MgCoPtO4 [Imma] by PBE+U → E_f -1.73 eV/atom
ordered GaP₀.₇₅As₀.₂₅ [Cm] by r2SCAN+D3(BJ) → E_f -0.50 eV/atom
La₂TiFeO₆ (lanthanum titanium iron oxide) [Fm3̄m] by DFT (PBEsol) → E_f -2.91 eV/atom
BeTeO4 [I-4] by LAK → E_f -1.58 eV/atom
beta-KP₂BiSe₆ by PET-OMat-S (machine-learned potential) → E_f -0.40 eV/atom
AlSb [F-43m] by revTPSS → E_f -0.09 eV/atom [measured: formation enthalpy = -50.2 kJ/mol]
Hf₂Si₂PI [P4mm] by DFT (PBE) → E_f -0.61 eV/atom
Al-Cu compound AlCu [P4/nmm] by PET-OMat-S (machine-learned potential) (remark: doubtful: it relaxed to a cell whose proportions differ from the given one's by over 8%) → E_f -0.09 eV/atom [measured: AlCu (η2, C2/m): formation enthalpy = -39.9 kJ/mol]
Cr-Co compound CrCo₃ [R3̄m] by DFT (PBE) → E_f 0.11 eV/atom
AuInSi (gold indium silicide) [I4mm] by DFT (PBE) (remark: doubtful: it includes the strain energy of another functional's geometry) → E_f 0.18 eV/atom
TiSi2O6 [C2] by rev-vdW-DF2 (remark: doubtful: it includes the strain energy of another functional's geometry) → E_f -2.99 eV/atom
PbGe₃S₄ [Cm] by DFT (PBEsol) → E_f -0.34 eV/atom